DFT results

According to optB88-vdW, IrMoTa₂ [#123] (remark: doubtful: it includes the strain energy of another functional's geometry) has a formation energy of -0.39 eV atom⁻¹.

At the PET-OMAD-S (machine-learned potential) level, SnAgZn₂Pd₄ [#123] shows a formation energy of -0.43 eV atom⁻¹.

According to MACE-MPA-0 (machine-learned potential), AlAg₄Ti [#65] has a formation energy of -0.01 eV atom⁻¹.

At the DFT-r2SCAN level, Ni₂PtPdGe₂ [#99] shows a formation energy of -0.41 eV atom⁻¹.

At the DFT-PBEsol level, La2PdZn [Amm2] shows a formation energy of -0.49 eV atom⁻¹.

According to vdW-DF-cx, AlGaTlP₃ [#156] has a formation energy of -0.20 eV atom⁻¹.

At the DFT (LDA) level, RbRhS2 [P-3m1] (remark: doubtful: it includes the strain energy of another functional's geometry) shows a formation energy of -0.89 eV atom⁻¹.

According to MACE-MPA-0 (machine-learned potential), LaSrBa₁₀ [#139] has a formation energy of 0.05 eV atom⁻¹.

According to DFT-PBEsol, CaMg5Ge2O2 [Imm2] has a formation energy of -1.19 eV atom⁻¹.

At the DFT-r2SCAN level, Si₃Ge₁₁ [#160] shows a formation energy of 0.01 eV atom⁻¹.

At the DFT-PBEsol level, ordered In₀.₂Ga₀.₈Sb₀.₄P₀.₆ [#8] shows a formation energy of -0.22 eV atom⁻¹.

At the optB86b-vdW level, Pb₃ZnS₃Se [#160] shows a formation energy of -0.60 eV atom⁻¹.

According to DFT-HSE06, Ga₂Mo₂LaC [#123] has a formation energy of -0.40 eV atom⁻¹.

At the PET-MAD-S 1.6 (machine-learned potential) level, SnGaMg₂ [#139] shows a formation energy of -0.11 eV atom⁻¹.

At the DFT (LDA) level, Hf4CO3 [Pm-3m] shows a formation energy of -2.24 eV atom⁻¹.

At the optB88-vdW level, Nb₃N [#187] shows a formation energy of -0.47 eV atom⁻¹.